{"compound": "In6GaAlAs8", "space_group": "Pm", "method": "PET-OMAD-S (machine-learned potential)", "lowest optical-branch frequency at the BZ center (negative for an imaginary mode) [1/cm]": 34.49}
{"compound": "magnesium orthosilicate", "space_group": "P-3m1", "system": "uniaxial strain ∥ [0001]: -1%", "method": "MACE-MPA-0 (machine-learned potential)", "lowest optical-branch frequency at the BZ center (negative for an imaginary mode) [1/cm]": 140.8}
{"compound": "In2GeSiO7", "space_group": "Cm", "method": "SevenNet-l3i5 (machine-learned potential)", "lowest optical-branch frequency at the BZ center (negative for an imaginary mode) [1/cm]": 96.15}
{"compound": "MoNb2N3", "space_group": "Immm", "method": "MACE-MPA-0 (machine-learned potential)", "lowest optical-branch frequency at the BZ center (negative for an imaginary mode) [1/cm]": -180.3}
{"compound": "SnGeSSe3", "system": "two-dimensional crystal", "method": "PET-OMat-S+D3(BJ) (machine-learned potential)", "lowest optical-branch frequency at the BZ center (negative for an imaginary mode) [1/cm]": 66.08}
{"compound": "GeSi2O6", "space_group": "C2", "method": "r2SCAN", "lowest optical-branch frequency at the BZ center (negative for an imaginary mode) [1/cm]": 126.9}
{"compound": "Hg2SSe", "space_group": "R3m", "system": "on the lattice of Cd2SSe", "method": "PBEsol", "lowest optical-branch frequency at the BZ center (negative for an imaginary mode) [1/cm]": 19.14}
{"compound": "Ge2Si", "space_group": "C2/m", "system": "P = 4 GPa", "method": "LDA", "lowest optical-branch frequency at the BZ center (negative for an imaginary mode) [1/cm]": 86.22}
{"compound": "WMoS2Se2", "system": "sheet, +1.6% biaxial strain in its plane", "method": "GFN1-xTB (tight binding)", "lowest optical-branch frequency at the BZ center (negative for an imaginary mode) [1/cm]": 56.57}
{"compound": "hafnium silicate", "space_group": "Cmmm", "system": "uniaxial strain ∥ [001]: +0.75%", "method": "PET-OMat-S (machine-learned potential)", "lowest optical-branch frequency at the BZ center (negative for an imaginary mode) [1/cm]": 141.2}
{"compound": "SrLa", "space_group": "P-6m2", "method": "PET-MAD-S 1.6 (machine-learned potential)", "lowest optical-branch frequency at the BZ center (negative for an imaginary mode) [1/cm]": 44.46}
{"compound": "GaNbS4", "space_group": "P2/m", "method": "PBE+D3(BJ)", "lowest optical-branch frequency at the BZ center (negative for an imaginary mode) [1/cm]": -250.8}
{"compound": "B2 YRh", "space_group": "Pm-3m", "system": "uniaxial strain ∥ [001]: -2.25%", "method": "PBEsol", "lowest optical-branch frequency at the BZ center (negative for an imaginary mode) [1/cm]": 144.9}
{"compound": "wurtzite AlN", "space_group": "P63mc", "system": "-1% uniaxial strain along [11-20]", "method": "PET-MAD-S 1.6 (machine-learned potential)", "lowest optical-branch frequency at the BZ center (negative for an imaginary mode) [1/cm]": 245.4}
{"compound": "CoAg", "space_group": "Cmmm", "method": "EAM (force field)", "lowest optical-branch frequency at the BZ center (negative for an imaginary mode) [1/cm]": 68.21}
{"compound": "Al3As2Sb", "space_group": "P3m1", "method": "PET-OMat-S (machine-learned potential)", "lowest optical-branch frequency at the BZ center (negative for an imaginary mode) [1/cm]": 51.03}